DFT results

MgNi(10-10) surface (space group No. 194), 4.3 Å slab by DFT-HSE06 -> calculated band gap 0.00 eV
Au2Zn3(11-20) surface (space group No. 164), 8.6 Å slab by DFT-r2SCAN -> calculated band gap 0.00 eV
Mg2Sc3Cu (space group No. 123) by DFT-HSE06 -> calculated band gap 0.00 eV
GdCu2Si2(100) surface (space group No. 139), 4.0 Å slab by TM -> calculated band gap 0.00 eV
FrPbSb(110) surface (space group No. 12), 8.6 Å slab by optB86b-vdW -> calculated band gap 0.42 eV
NiCu(001) surface (space group No. 141), 12.2 Å slab by DFT-HSE06 -> calculated band gap 0.00 eV
AgCuAu2Sn2(010) surface (space group No. 67), 13.3 Å slab by r²SCAN+D3(BJ)+SOC -> calculated band gap 0.00 eV
TaWMoSe6 (space group No. 8) by r²SCAN+D3(BJ) -> calculated band gap 0.00 eV
Na2Cu2CrTe4 (space group No. 12) by DFT-HSE06 -> calculated band gap 0.00 eV
InBP2 (space group No. 156) by PBEsol+D3 -> calculated band gap 0.00 eV
IrSnS4 (space group No. 12) by r²SCAN+D3(BJ) -> calculated band gap 0.00 eV
Sc5GeS4 (space group I4/m), (001) surface, 10.4 Å film by DFT-HSE06 -> calculated band gap 0.00 eV
barium tungstate (BaWO4) (space group No. 11) by DFT-HSE06 -> calculated band gap 3.85 eV
RbLiZnO2(100) surface (space group No. 119), 3.5 Å slab by HISS -> calculated band gap 3.88 eV
AuAg4Al (space group No. 65) by HSE03 -> calculated band gap 0.00 eV
ordered Sn0.5Ge0.5Se0.625Te0.375 (space group No. 6), freestanding sheet, 1-layer by DFT-HSE06 (remark: doubtful: the cells may differ in a second way, such as a distortion that only some of them made, so their differences needn't come from the stated change) -> calculated band gap 0.80 eV
Ca3CuN2O (space group P4/mmm), (110) surface, 12.3 Å film by BEEF-vdW -> calculated band gap 0.00 eV
rock-salt uranium monobismuthide by DFT-PBEsol -> calculated band gap 0.00 eV
Mg3Zn3S5Se(010) surface (space group No. 8), 5.9 Å slab by HSE12 -> calculated band gap 3.99 eV
MgHf2O5(001) surface (space group No. 63), 10.4 Å slab by DFT-r2SCAN -> calculated band gap 4.17 eV
KCuCl2(11-20) surface (space group No. 166), 9.7 Å slab by DFT-HSE06 -> calculated band gap 4.79 eV
Pd2TeSe6 (space group No. 162) by HISS -> calculated band gap 0.00 eV
LiTaCoGa (space group No. 216) by r²SCAN+rVV10 -> calculated band gap 1.25 eV
CaAuIn (space group No. 62) by HSE12 -> calculated band gap 0.00 eV